Simulation summary

PBEsol on HSE06 geometries run on HfZrO4 (hafnium zirconate) [Pc, #7], tantalum–scandium defect pair (Ta_Hf–Sc_Hf), polar orthorhombic phase, Hf and Zr in alternate (001) planes, charge -1, spin 1/2, about C1 symmetry, nucleus: O with 2 Zr at 2.13 to 2.20 Å, 1 Sc at 2.15 Å and 1 Ta at 2.20 Å, 2.2 Å from the atom with the most spin finished: isotropic part of the ¹⁷O hyperfine tensor = 1.28 MHz, ¹⁷O dipolar hyperfine coupling T (A∥ = a_iso + 2T) = -3.21 MHz, oxygen-17 quadrupole coupling constant (QCC) = 0.98 MHz, net unpaired spin inside the atomic Voronoi polyhedron = 0.036 electrons
PBEsol on HSE06 geometries run on m-zirconium(IV) oxide, tellurium incorporated on the oxygen sublattice (Te_O), charge -1, spin 1/2, on the O site with 3 Zr at a mean 2.09 Å, about C1 symmetry, nucleus: O with 4 Zr at 2.14 to 2.28 Å, 2.25 Å from the atom with the most spin finished: isotropic part of the ¹⁷O hyperfine tensor = 2.16 MHz, ¹⁷O dipolar hyperfine coupling T (A∥ = a_iso + 2T) = -2.05 MHz, oxygen-17 quadrupole coupling constant (QCC) = -0.85 MHz, net unpaired spin inside the atomic Voronoi polyhedron = 0.027 electrons
r2SCAN on HSE06 geometries run on monoclinic HfO2 [P21/c], Nb on Hf's site next to a vacancy of O, charge +2, spin 1/2, on the O site with 3 Hf at a mean 2.08 Å, about C1 symmetry, nucleus: O with 1 Nb at 2.07 Å and 3 Hf at 2.17 to 2.36 Å, 2.07 Å from the atom with the most spin (remark: in a test radical the isotropic part was over 25% off the all-electron value) finished: isotropic part of the ¹⁷O hyperfine tensor = -9.65 MHz, ¹⁷O dipolar hyperfine coupling T (A∥ = a_iso + 2T) = -6.53 MHz
HSE06 run on zircon (ZrSiO4), vacancy–lanthanum defect pair (V_O–La_Zr), charge +2, spin 1/2, about C1 symmetry, nucleus: O with 1 Si at 1.65 Å and 2 Zr at 2.19 to 2.29 Å, 2.29 Å from the atom with the most spin (remark: the defect's images may have set the spin's place) finished: isotropic part of the ¹⁷O hyperfine tensor = -49.8 MHz, ¹⁷O dipolar hyperfine coupling T (A∥ = a_iso + 2T) = -51.5 MHz, oxygen-17 quadrupole coupling constant (QCC) = 3.78 MHz, EFG asymmetry parameter η = 0.81, net unpaired spin inside the atomic Voronoi polyhedron = 0.307 electrons, PAW-sphere s spin population of the atom = 0.008 electrons
PBEsol on HSE06 geometries run on cubic yttrium sesquioxide [Ia-3, #206], silicon–germanium defect pair (Si_Y–Ge_Y), charge +1, spin 1/2, on the Y site with 6 O at a mean 2.28 Å and the Y site with 6 O at a mean 2.28 Å, about C1 symmetry, nucleus: O with 1 Ge at 1.85 Å and 3 Y at 2.36 to 2.48 Å, 1.85 Å from the atom with the most spin (remark: this charge is never the stable one) finished: isotropic part of the ¹⁷O hyperfine tensor = -29.5 MHz, ¹⁷O dipolar hyperfine coupling T (A∥ = a_iso + 2T) = -8.79 MHz, oxygen-17 quadrupole coupling constant (QCC) = -4.61 MHz, net unpaired spin inside the atomic Voronoi polyhedron = 0.059 electrons
DD-PBE0 on HSE06 geometries run on wurtzite ZnO [P63mc], Ag on Zn's site next to S on O's site, charge 0, spin 1/2, about C3v symmetry, nucleus: O with 3 Zn at 1.93 to 1.95 Å and 1 Ag at 2.19 Å, 2.19 Å from the atom with the most spin, mean of 3 alike finished: isotropic part of the ¹⁷O hyperfine tensor = -16.4 MHz, ¹⁷O dipolar hyperfine coupling T (A∥ = a_iso + 2T) = -12.5 MHz, oxygen-17 quadrupole coupling constant (QCC) = 0.80 MHz, net unpaired spin inside the atomic Voronoi polyhedron = 0.071 electrons
PBEsol on HSE06 geometries run on rutile germanium(IV) oxide, hydrogen–arsenic defect pair (H_i–As_Ge), charge +1, spin 1/2, about C1 symmetry, nucleus: O with 2 Ge at 1.87 to 1.90 Å and 1 As at 1.97 Å, 1.97 Å from the atom with the most spin (remark: this charge is never the stable one) finished: isotropic part of the ¹⁷O hyperfine tensor = -97.3 MHz, ¹⁷O dipolar hyperfine coupling T (A∥ = a_iso + 2T) = -10.8 MHz, oxygen-17 quadrupole coupling constant (QCC) = 7.88 MHz, net unpaired spin inside the atomic Voronoi polyhedron = 0.074 electrons
PBEsol on HSE06 geometries run on hafnon (hafnium(IV) silicate), yttrium–phosphorus defect pair (Y_Hf–P_Si), charge +1, spin 1/2, about Cs symmetry, nucleus: O with 1 Si at 1.63 Å and 2 Hf at 2.13 to 2.26 Å, 2.7 Å from the atom with the most spin, mean of 2 alike finished: isotropic part of the ¹⁷O hyperfine tensor = -2.65 MHz, ¹⁷O dipolar hyperfine coupling T (A∥ = a_iso + 2T) = -7.71 MHz, oxygen-17 quadrupole coupling constant (QCC) = -2.35 MHz, net unpaired spin inside the atomic Voronoi polyhedron = 0.048 electrons
r2SCAN on HSE06 geometries run on α-aluminum(III) oxide, iridium incorporated on the aluminum sublattice (Ir_Al), charge -2, spin 1, about C3 symmetry, nucleus: O with 3 Al at 1.78 to 1.91 Å and 1 Ir at 2.32 Å, 2.32 Å from the atom with the most spin, mean of 3 alike (remark: this charge is never the stable one; in a test radical the isotropic part was over 25% off the all-electron value) finished: isotropic part of the ¹⁷O hyperfine tensor = -42.3 MHz, ¹⁷O dipolar hyperfine coupling T (A∥ = a_iso + 2T) = -6.29 MHz
r2SCAN on HSE06 geometries run on C (carbon) [Fd-3m, #227], tin–oxygen defect pair (Sn_C–O_C), charge -1, spin 1/2, about C1 symmetry, nucleus: O with 1 C at 1.30 Å and 1 Sn at 1.84 Å, part of the defect, 1.87 Å from the atom with the most spin (remark: in a test radical the isotropic part was over 25% off the all-electron value) finished: isotropic part of the ¹⁷O hyperfine tensor = -200 MHz, ¹⁷O dipolar hyperfine coupling T (A∥ = a_iso + 2T) = -10.1 MHz
DD-PBE0 on HSE06 geometries run on α-quartz silicon(IV) oxide [P3_221, #154], sulfur–nitrogen defect pair (S_O–N_O), charge 0, spin 1/2, about C1 symmetry, nucleus: O with 2 Si at 1.61 to 1.62 Å, 2.62 Å from the atom with the most spin finished: isotropic part of the ¹⁷O hyperfine tensor = -4.52 MHz, ¹⁷O dipolar hyperfine coupling T (A∥ = a_iso + 2T) = -6.39 MHz, oxygen-17 quadrupole coupling constant (QCC) = -5.13 MHz, net unpaired spin inside the atomic Voronoi polyhedron = 0.032 electrons
HSE06 run on MgO (magnesium monoxide), nitrogen–nitrogen defect pair (N_O–N_O), charge +1, spin 1/2, about D2h symmetry, nucleus: O with 6 Mg at 1.95 to 2.14 Å, 3.16 Å from the atom with the most spin, mean of 4 alike (remark: this charge is never the stable one) finished: isotropic part of the ¹⁷O hyperfine tensor = 0.68 MHz, ¹⁷O dipolar hyperfine coupling T (A∥ = a_iso + 2T) = -0.13 MHz, oxygen-17 quadrupole coupling constant (QCC) = 0.58 MHz, EFG asymmetry parameter η = 0.53, net unpaired spin inside the atomic Voronoi polyhedron = -0.001 electrons